Simulation summary

r2SCAN+rVV10 gives trigonal ordered MnSe0.5Te0.5 (P3m1) (remark: not the ground state) a formation energy per atom of -0.67 eV per atom.
r2SCAN+D4 predicts that C6H2B2Cl2O4 (P-1) (at 4 GPa) has a calculated electronic band gap of 3.24 eV.
DFT (PBEsol) gives orthorhombic Ag2Sn (Cmcm) an electronic DOS in a window of about ±0.2 eV centered on the Fermi energy of 0.333 states/eV per atom.
GW (G0W0 from r2SCAN) gives CsRbLa2O4 (P-6m2) a calculated electronic band gap of 4.39 eV.